{"formula": "hydroxylated (-111) face of monoclinic-phase HfO2 bearing 2.3 terminal and 2.3 bridging OH groups per square nanometer", "case": "surface Hf atom (bonded to 6 O, and to Cl of the adsorbate; 1.8 Å below the adsorbate-free surface's top heavy atom) beside the adsorbed product of the step O-H* + VOCl3 → O-VOCl2* + HCl, adsorption density 0.76 nm⁻²", "xc": "PBEsol ΔSCF on r²SCAN+rVV10 geometries", "remark": "its lab check passed, but had no case like this; its calibration, in a metal, may not carry over; the product may have lower forms; less sure for a transition metal in a compound", "EB(Hf 4f7/2) (adsorbate-free surface E_vac = 0, calibrated to one experimental line) [eV]": 21.04}
{"formula": "hydroxylated m-ZrO2(001) slab with 7.5 bridge-bonded OH per nm² of surface", "case": "Hf atom (in C6H16HfN2; bonded to 2 N, and to 3 O of the surface) of the adsorbed product of the step O-H* + O-Hf(NEtMe)3* → (O)2Hf(NEtMe)2* + HNEtMe (earlier: Hf(NEtMe)4 binds at O-H and loses NEtMe as HNEtMe), adsorption density 0.93 nm⁻²", "xc": "PBEsol ΔSCF on r²SCAN+rVV10 geometries", "remark": "its lab check passed, but had no case like this; its calibration, in a metal, may not carry over; the product may have lower forms; less sure for a transition metal in a compound", "EB(Hf 4f7/2) (adsorbate-free surface E_vac = 0, calibrated to one experimental line) [eV]": 20.35}
{"formula": "bare GaAs(110)", "case": "Hf atom (bonded to 4 N, and to As of the surface) of intact adsorbed Hf(NMe2)4, coverage 0.74 per nm²", "xc": "HSE06 ΔSCF on r²SCAN+rVV10 geometries", "remark": "its lab check passed, but had no case like this; its calibration, in a metal, may not carry over; less sure for a transition metal in a compound", "EB(Hf 4f7/2) (adsorbate-free surface E_vac = 0, calibrated to one experimental line) [eV]": 20.95}
{"formula": "Ru(0001), with a quarter layer of O in hcp hollows (2×2)", "case": "Hf atom (bonded to O and 11 C, and to O of the surface) of intact adsorbed Hf(MeCp)2Me(OMe), coverage 0.57 per nm²", "xc": "RPBE ΔSCF on r²SCAN+rVV10 geometries", "remark": "its lab check passed, but had no case like this; its calibration, in a metal, may not carry over; at best metastable, as a reacted form is lower; less sure for a transition metal in a compound", "Hf 4f7/2 core-level binding energy relative to EF (calibrated against one experimental peak) [eV]": 15.76}
{"formula": "hexagonal La2O3(0001) hydroxylated to 10.0 OH groups/nm²", "case": "Hf atom (in C9H24HfN3; bonded to 3 N, and to 2 O of the surface) of the adsorbed product of the step O-H* + Hf(NEtMe)4 → O-Hf(NEtMe)3* + HNEtMe, adsorption density 0.83 nm⁻²", "xc": "r²SCAN ΔSCF on r²SCAN+rVV10 geometries", "remark": "its lab check passed, but had no case like this; one of several forms of this termination; the surface is metastable, as it has a lower form; its calibration, in a metal, may not carry over; the product may have lower forms; a little less sure, as it converged slowly; less sure for a transition metal in a compound", "EB(Hf 4f7/2) (adsorbate-free surface E_vac = 0, calibrated to one experimental line) [eV]": 18.80}
{"formula": "dimerized (100) face of Si0.5Ge0.5, each dimer carrying OH on its silicon atom and H on its germanium atom, with the OH groups zigzagging from side to side along the row", "case": "Hf atom (bonded to 4 N, and to O of the surface) of intact adsorbed Hf(NMe2)4, adsorption density 0.82 nm⁻²", "xc": "r²SCAN ΔSCF on r²SCAN+rVV10 geometries", "remark": "its lab check passed, but had no case like this; one random arrangement of the alloy; its calibration, in a metal, may not carry over; at best metastable, as a reacted form is lower; less sure, as electrons probably drifted into a level that the hole pulls down; less sure for a transition metal in a compound", "EB(Hf 4f7/2) (adsorbate-free surface E_vac = 0, calibrated to one experimental line) [eV]": 20.10}
{"formula": "fluorinated α-Al2O3(1-102), with 8.2 terminal F and 8.2 bridging F per nm²", "case": "Hf atom (in Cl3Hf; bonded to 3 Cl, and to 2 F of the surface) of reacted HfCl4 (split into Cl3Hf (on F) and Cl (on Al)), coverage 0.82 per nm²", "xc": "r²SCAN ΔSCF on r²SCAN+rVV10 geometries", "remark": "its lab check passed, but had no case like this; the surface is metastable, as it has a lower form; its calibration, in a metal, may not carry over; other products may be lower; less sure for a transition metal in a compound", "EB(Hf 4f7/2) (adsorbate-free surface E_vac = 0, calibrated to one experimental line) [eV]": 26.29}
{"formula": "clean TiN(100) slab", "case": "Hf atom (in C4H12HfN2; bonded to 2 N, and to N of the surface) of the adsorbed product of the step Hf(NMe2)3* → Hf(NMe2)2* + NMe2* (earlier: Hf(NMe2)4 dissociates at its bond to NMe2), adsorption density 0.86 nm⁻²", "xc": "r²SCAN ΔSCF on r²SCAN+rVV10 geometries", "remark": "its lab check passed, but had no case like this; the program warned about the relaxation's electronic state; its calibration, in a metal, may not carry over; the product may have lower forms; less sure for a transition metal in a compound", "Hf 4f7/2 core-level binding energy relative to EF (calibrated against one experimental peak) [eV]": 14.79}
{"formula": "pristine (10-10)-oriented slab of wurtzite-phase ZnO", "case": "Hf atom (bonded to 4 Cl, and to 2 O of the surface) of intact adsorbed HfCl4, adsorption density 0.75 nm⁻²", "xc": "HSE06 ΔSCF on r²SCAN+rVV10 geometries", "remark": "its lab check passed, but had no case like this; its calibration, in a metal, may not carry over; less sure, as electrons probably drifted into a level that the hole pulls down; less sure for a transition metal in a compound", "EB(Hf 4f7/2) (adsorbate-free surface E_vac = 0, calibrated to one experimental line) [eV]": 22.78}